Simulation summary

| Compound | Symmetry | System | Theory | Remark | Result |
|---|---|---|---|---|---|
| polar orthorhombic ZrO2 | - | B_i defect | DD-RSH-CAM | a lower state may be missing; this method missed its lab check | transition level above valence band (+3/-1) 4.88 eV; transition level below conduction band (+3/-1) 1.59 eV |
| NH2/NH-terminated amorphous Si3N4 (4.3 NH2/nm², 4.3 NH/nm²) | - | reaction AlH3(NMe3) → AlH3* + NMe3 (AlH3(NMe3) = trihydrido(trimethylamine)aluminium), 1.16 nm² cell | rev-vdW-DF2//r2SCAN+rVV10 | r2SCAN+rVV10 missed its lab check on barriers; its edge-sharing tetrahedra may be unusually reactive; one patch of a glass that a learned potential made; the saddle may be that of another motion; the slab has a lower form | activation barrier (from the adsorbed state) 0.39 eV; transition-state energy (relative to the separated reactants) -0.61 eV |
| underdense amorphous InGaZnO4 of density 5.53 g/cm³ | - | Zn atom (bonded to 4 O; 2.45 Å from the defect) at an O vacancy holding one H (charge +1; as H on metal; the missing O was bonded to 3 Ga and 1 Zn; nearest metals Ga at 2.1 Å, Zn at 2.2 Å, Ga at 2.4 Å, Ga at 2.5 Å and Ga at 3.1 Å) | DFT (r2SCAN) | such values missed their lab check; a learned potential made the glass; the structure isn't a minimum in HSE06 | quadrupole coupling C_Q of ⁶⁷Zn 20.4 MHz; field-gradient asymmetry η 0.26 |
| 2×1-reconstructed Si(001) with rebonded SB steps, otherwise H-terminated | - | reaction Ge2H6(g) → GeH3* + GeH3* (dissociative adsorption; GeH3 goes to the Ge atom and GeH3 to the Si atom) at two neighbouring rebonded atoms at a step's foot (bare Si and bare Ge), 4.73 nm² cell | rev-vdW-DF2//r2SCAN+rVV10 | not checked against measurements | adsorption energy before reaction (negative if bound) -0.80 eV; reaction energy (from the separated reactants to the product, at the best site found) -2.48 eV |
| oxygen vacancy (V_O) close to the interface between amorphous HfO2 and amorphous InGa3Zn2O8 | - | 0.7 Å into the amorphous InGa3Zn2O8 from interface 2, at a site bonded to 1 Ga + 1 Hf + 1 Zn | HISS | one site in one model; one charge is only metastable; the glass itself may hold the carrier; not converged with the cell's size; a lower structure may be missing; the same calculation in HSE06 missed its lab check | transition level above valence band of amorphous InGa3Zn2O8 (+2/+1) 4.65 eV; transition level above valence band of amorphous InGa3Zn2O8 (+2/0) 3.92 eV |
| Σ61 (954)[-111] symmetric tilt grain boundary in bcc Ta | - | - | PBEsol + Landauer transport | the same calculation in r2SCAN missed its lab check; may depend on the cell's size | specific resistance 0.503 fΩ m²; mean electron reflection probability 47.1 %; Landauer conductance per area 0.9375 ×10¹⁵ S/m² |
| Al(CH3)2* + Ti(CH3)Cl3* -> Al(CH3)2Cl* + Ti(CH3)Cl2* on γ-TiAl(110) with Al termination | - | - | RPBE//rev-vdW-DF2 | this method puts whole depositions too far uphill; may include the slab's own magnetism | reaction energy (each species adsorbed separately) 0.00 eV |
| Ru(0001) precovered with one monolayer of H in threefold fcc hollows | - | reaction HfCp(NMe2)3 → Hf(C5H5)(NMe2)2* + NMe2* (HfCp(NMe2)3 = (cyclopentadienyl)tris(dimethylamido)hafnium), 1.01 nm² cell | optB88-vdW//r2SCAN+rVV10 | not checked against measurements | reaction energy (from the separated reactants to the adsorbed products) -0.03 eV |
| the aqueous conversion of [Ta(NO2)(OH)4(H2O)] (distorted octahedral, singlet, ligand bound by 1 O) to [Ta(NO2)(OH)4] (octahedral, singlet, ligand bound by 2 O) | - | balanced by liquid water; ligand, in any protonation state: nitrite | PBE0-D3(BJ)/SMD//B3LYP-D4 with no outer waters | not checked against measurements | standard Gibbs energy change at 25 °C 9.6 kJ/mol |
| Ir-Al compound IrAl | Pm-3m, #221 | - | PBEsol on rescaled r2SCAN geometries | - | bulk density of states at the Fermi level 0.194 states/(eV atom) |
| 4H-SiC | - | Mo_Si defect, 4H polytype, quasi-cubic (k) Si site, neutral, 2 unpaired electrons, 1e20 defects/cm³ | PBEsol (partly with r2SCAN force constants) + T-matrix and Boltzmann transport | the same calculation in r2SCAN missed its lab check; leaves out scattering by the defect's spin or reorientation; from a small supercell, whose images affect the defect strongly | mean phonon-defect scattering rate (2 THz) 1.5 ns⁻¹; mean phonon-defect scattering rate (3 THz) 150 ns⁻¹; mean phonon-defect scattering rate (4 THz) 210 ns⁻¹; mean phonon-defect scattering rate (6 THz) 77 ns⁻¹; mean phonon-defect scattering rate (8 THz) 79 ns⁻¹; mean phonon-defect scattering rate (12 THz) 77 ns⁻¹ |
| an O vacancy near the interface of amorphous HfO2 on amorphous InGaZn4O7 | - | 0.8 Å into the amorphous HfO2 from interface 2, total charge 0, reaction: the O vacancy + H2 → 2 H on its cations | HISS | one path at one site in one model; may include a change elsewhere in the stack; not checked against measurements | reverse barrier 1.63 eV |
| one Ta atom on a free-standing trigonal-prismatic (1H) MoS2 monolayer missing two adjacent S atoms from its upper face | - | where it lands from below | r2SCAN+rVV10 | - | Bader charge of Ta 1.42 e; Hirshfeld moment of Ta 0.46 μB; net spin moment 1 μB; shortest Ta-S distance 2.23 Å; shortest Ta-Mo distance 2.43 Å |
| Ge-Ge cleavage by HF2⁻(aq) in SiGe modeled as the GeH(GeH3)(SiH3)-GeH3 cluster | - | 3 further explicit waters, etchant at 1 mol/L, direct path with no adduct | LC-ωPBE-D3(BJ)/SMD//B3LYP-D4 | this method missed its lab check; ωB97M-V's barriers for Ge and SiGe are far above those from measured etch rates | Gibbs energy barrier at 25 °C (largest rise from the reactants or any minimum reached first) 166.7 kJ/mol; log10 of the Eyring rate per bond in s⁻¹ (25 °C, 1 mol/L of etchant) -16.4 |
| a regular O atom near the interface of amorphous HfO2 on amorphous In3GaZn2O8 | - | 1.6 Å into the amorphous In3GaZn2O8 from interface 2, total charge +1, reaction: O-H → H on another O, sought towards the channel's middle | HISS | one path at one site in one model; a doubtful saddle; no saddle lies above both ends; the products have a lower arrangement; not checked against measurements | reverse barrier 0.00 eV |
| splitting of surface-bound SiH2OC(CH3)(CHC(CH3)(O)) into acac* and SiH2* on the Ni/Si-terminated (111) facet of NiSi | - | acac: acetylacetonate | r2SCAN+rVV10//rev-vdW-DF2 | the same calculation in rev-vdW-DF2 missed its lab check; a lower path, on which other bonds change too, may exist | activation barrier from the adsorbed reactant 1.10 eV |
| In substituting for one Si atom in the top layer of the Co/Si-terminated CoSi(100) surface | - | - | RPBE on rescaled rev-vdW-DF2 geometries | the same calculation in rev-vdW-DF2 missed its lab check on pure metals; the clean slab may be magnetic | substitution energy (In taken from gaseous InH3 minus 3/2 H2, Si returned to solid Si) -0.96 eV |
| H2O adsorbed on Si-terminated NbSi2(10-12) | - | - | optB88-vdW//rev-vdW-DF2 | the same calculation in rev-vdW-DF2 missed its lab check | adsorption energy (negative if bound) -0.47 eV |
| wurtzite GaN alloyed with Zn and Ti at 8.33% and 8.33% of the cation sites, respectively | - | (0001) film at +2% biaxial strain, one quasi-random Ga40Zn4Ti4N48 cell | DFT (r2SCAN) | not checked against measurements | static permittivity perpendicular to c (at fixed strain) 11.20; static permittivity along c (at fixed strain) 12.87 |
| dissociation of adsorbed CNH to adsorbed NH and C on the Rh(111) surface with atomic carbon preadsorbed at a coverage of 4.0 nm⁻² | - | 1.01 nm² cell | rev-vdW-DF2 | not checked against measurements; the layer rearranges into a higher form than its reference, and a lower one may exist | reaction energy (each species adsorbed separately) 0.35 eV |
| α-cristobalite SiO2(101) with 4.9 single silanols per nm² | - | N atom (in C2H9N2Si; bonded to H, N and Si) of the adsorbed product of the step O-SiMe2(NMe2)* + N2H4 → O-SiMe2(NHNH2)* + HNMe2 (earlier: SiMe2(NMe2)2 binds at O-H and loses NMe2 as HNMe2), coverage 0.61 per nm² | PBEsol ΔSCF on r2SCAN+rVV10 geometries | its lab check passed, but had no case like this; the product may have lower forms | core-level N 1s binding energy (from the vacuum level of the adsorbate-free surface, calibrated to one measured line) 405.06 eV |
| Σ = 3 [1-10] (22-1)//(001) asymmetrical tilt boundary in NaCl-type MgO | - | - | hybrid DFT (HSE06) | not checked against measurements | grain boundary energy 2.361 J/m² |
| amorphous phase of In-Ga-Zn-O with 1:1:2 cation stoichiometry | - | O atom (bonded to 2 In, 1 Ga and 1 Zn at 1.85 to 2.31 Å), defect-free, quenched sample 1 | HSE06 on r2SCAN geometries | such values missed their lab check; a learned potential made the glass | quadrupole coupling C_Q of ¹⁷O -2.98 MHz |
| aqueous-phase Si–N bond scission by F⁻/NH4⁺ in the SiN_x model cluster Si(NHSiH3)2F-NHSiH3 | - | 3 further explicit waters, etchant at 1 mol/L, its parts already together, associative path | ωB97M-V/C-PCM//B3LYP-D4 | this method missed its lab check | Gibbs energy of the product complex relative to the separated reactants (25 °C) -26.8 kJ/mol |
| Al diffusion along the coincidence interface of Cu(111) with C-terminated 3C-SiC(-1-1-1) | - | matched at 13:9 surface cells, rotated by 13.9°, SiC strained by -1.4% and -1.4% | DFT (r2SCAN) | this method missed its lab check; an idealized interface | migration barrier of the pair of substitutional Al and a vacancy on Cu sites (along [-101]) 0.72 eV; migration barrier of the pair of substitutional Al and a vacancy on Cu sites (along [1-21]) 0.72 eV |
| gas-phase reaction cyclo[C(CH2CH3)(SiCl3)CHCHCHCH] → cyclo[C(SiCl3)CHCHCHCH] + C2H5 | - | - | CCSD(T)//PBE0-D3(BJ) | - | reaction enthalpy at 298 K 298.1 kJ/mol |
| an adlayer of AlCl on Al-terminated Al3Ta(110) | - | 1.4 nm² cell | rev-vdW-DF2 | not checked against measurements | mean adsorption energy per adsorbate (negative if bound) (4.3 per nm²) -1.93 eV; mean adsorption energy per adsorbate (negative if bound) (5.7 per nm²) -1.94 eV; mean adsorption energy per adsorbate (negative if bound) (8.6 per nm²) -1.92 eV; mean adsorption energy per adsorbate (negative if bound) (10.0 per nm²) -1.80 eV; mean adsorption energy per adsorbate (negative if bound) (12.9 per nm²) -1.41 eV |
| gaseous TeH(tBu)⁺ | - | doublet, cation of: (tert-butyl)hydridotellurium | ωB97X-D3(BJ) | - | zero-point energy 3.496 eV |
| Cu (111), bare | - | reaction Ru(EtCp)2 → C14H17Ru* + H* (by C-H scission; Ru(EtCp)2 = bis(ethylcyclopentadienyl)ruthenium) at a full inhibitor layer of methanethiol (bound by MeSH → CH3S* + ½ H2; 6.1 per nm²), less one molecule per cell,, 1.48 nm² cell | r2SCAN+rVV10 | not checked against measurements; the inhibitors move aside, over an unknown barrier | reaction energy (from the separated reactants to the adsorbed products) 0.16 eV |
| Co substituting for Cu at the (101)[010] symmetric tilt grain boundary in θ-CuAl2 | - | 4.34 solute atoms per nm² | LAK + Landauer transport | the same calculation in r2SCAN missed its lab check on pure metals' clean boundaries; a lower structure of the clean boundary exists; may not be converged | specific resistance added to the clean boundary's 0.332 fΩ m²; specific resistance 1.01 fΩ m²; mean electron reflection probability 49.1 %; Landauer conductance per area 0.4868 ×10¹⁵ S/m² |
| rutile TiO2 | P42/mnm, #136 | Cu_Ti defect, charge +2, spin 5/2, about C1 symmetry, nucleus: Ti with 6 O at 1.82 to 2.13 Å, 3.19 Å from the atom with the most spin | PBEsol on HSE06 geometries | hardly checked against measurements for such a metal; a lower, rearranged state exists; not a gapped ground state in this method | isotropic ⁴⁷Ti hyperfine coupling a 1.20 MHz; axial ⁴⁷Ti hyperfine coupling b (A∥ = a + 2b) -0.04 MHz |
| gas-phase ion-pair formation e⁻ + Ir(MeCp)2 → Ir(MeCp)⁺ + MeCp⁻ + e⁻ | - | - | PBE0-D3(BJ)//ωB97X-D3(BJ) | not checked against measurements | thermochemical threshold energy at 0 K 9.28 eV |